Computed values

* monoclinic NiNb2N4 [P2/c]: r²SCAN enthalpy of formation -0.7 eV per atom
* monoclinic Y3Fe2Co4Si6 [C2/m]: r²SCAN enthalpy of formation -0.7 eV per atom
* tetragonal CrSnSe2 [I4/mmm]: r²SCAN enthalpy of formation -0.4 eV per atom
* orthorhombic Mg3Mo [Cmcm]: r²SCAN enthalpy of formation 0.4 eV per atom
* trigonal Ti2Ni4P3 [P-3m1]: r2SCAN+rVV10 enthalpy of formation -0.8 eV per atom
* rhombohedral Fe3GaC [R-3m]: r²SCAN enthalpy of formation 0.0 eV per atom
* triclinic Sc2V3Sb4 [P-1]: r2SCAN+rVV10 enthalpy of formation -0.6 eV per atom
* orthorhombic Li2HgSnSe4 [Pmn21]: r2SCAN+rVV10 enthalpy of formation -0.8 eV per atom
* monoclinic SrNb2O5 [P2/m], without spin polarization: r²SCAN enthalpy of formation -3.0 eV per atom
* monoclinic La2Ni [C2/m]: r²SCAN enthalpy of formation -0.2 eV per atom
* monoclinic Cu2CoSbO5 [C2]: r2SCAN+U+rVV10 enthalpy of formation -1.1 eV per atom
* monoclinic FeAlVO5 [C2/c]: r2SCAN+U enthalpy of formation -2.4 eV per atom
* hexagonal V2ZnN [P63/mmc], without spin polarization: r²SCAN enthalpy of formation -0.8 eV per atom
* monoclinic Ba2Ga2Se5 [C2/c]: r²SCAN enthalpy of formation -1.5 eV per atom
* monoclinic CoPd7Ga4 [Pm]: r²SCAN enthalpy of formation -0.5 eV per atom
* orthorhombic Mg14ZnFeO16 [Pmmm]: r2SCAN+U enthalpy of formation -2.9 eV per atom